Computed values

the study of doping limits (r2SCAN, against HSE06's band edges) run on delafossite CuAlO2 (space group R-3m) finished: n-type Fermi-level limit below E_C = 1.29 eV, p-type pinning level E_pin − E_VBM = -1.52 eV
the study of doping limits (r2SCAN+rVV10, against HSE06's band edges) run on spinel magnesium scandium selenide (space group Fd-3m) finished: n-type Fermi-level limit below E_C = -0.23 eV, p-type pinning level E_pin − E_VBM = -0.04 eV